- SrAgCuSi (R3m): DFT-PBEsol (remark: doubtful: it includes the strain energy of another functional's geometry) E_f -0.24 eV atom⁻¹
- orthorhombic titanium molybdenum telluride TiMoTe4 (Pmn2_1): r2SCAN+rVV10 (remark: doubtful: it includes the strain energy of another functional's geometry) E_f -0.45 eV atom⁻¹
- trigonal tantalum vanadium nitride TaVN2 (P321): vdW-DF-cx (remark: doubtful: it includes the strain energy of another functional's geometry) E_f -1.31 eV atom⁻¹
- cubic potassium tungsten bromide K2WBr6 (Fm-3m): DFT-PBE E_f -1.10 eV atom⁻¹ [measured: K2WBr6 (phase not stated): formation enthalpy = -1085 kJ/mol (single crystal, 298 K)]